Pd2Al [I4/mmm], (100) surface, 13.2 Å film by r²SCAN (remark: doubtful) -> DOS within ~0.2 eV of E_F 0.374 states/eV per atom
rhombohedral Cu-Al compound Cu6Al [R-3m] by r2SCAN+D3(BJ)-ATM -> DOS within ~0.2 eV of E_F 0.296 states/eV per atom
monoclinic BaPt2AsSb [P21/m] by r2SCAN-L (remark: doubtful) -> DOS within ~0.2 eV of E_F 0.480 states/eV per atom
trigonal In-Al compound InAl2 [P-3m1], (11-20) surface plane, d_slab = 6.0 Å by LDA (remark: doubtful) -> DOS within ~0.2 eV of E_F 0.509 states/eV per atom
rhombohedral barium palladium gold silicide Ba2PdAu6Si [R-3m], (10-10) surface plane, d_slab = 7.6 Å by r²SCAN -> DOS within ~0.2 eV of E_F 0.277 states/eV per atom
hexagonal Mo-Ru-Ni compound Mo3Ru2Ni [P-6m2] by r2SCAN+rVV10 -> DOS within ~0.2 eV of E_F 0.802 states/eV per atom
tetragonal Ni7As2Te [I4/mmm], (100) surface plane, d_slab = 3.8 Å by HSE -> DOS within ~0.2 eV of E_F 0.349 states/eV per atom
V2Rh3 [Immm], (001) surface, 6.9 Å film by r²SCAN -> DOS within ~0.2 eV of E_F 1.271 states/eV per atom